Calculated properties

crystal & symmetry & system & functional & formation energy with Fermi level at valence band top (charge +1) [eV] & formation energy with Fermi level at valence band top (charge 0) [eV] & formation energy with Fermi level at valence band top (charge -1) [eV] \\
\hline
BaCuSeF & No. 129 & $\mathrm{Mg_{Cu}}$ center, growth conditions giving the lowest defect formation energy & r2SCAN with HSE06 band edges & 0.76 & 3.20 & 5.41 \\
Ti$_2$O(PO$_4$)$_2$ & No. 2 & $\mathrm{H_{i}}$ center, growth conditions giving the lowest defect formation energy & r2SCAN with HSE06 band edges & -2.33 & 1.16 & 5.93 \\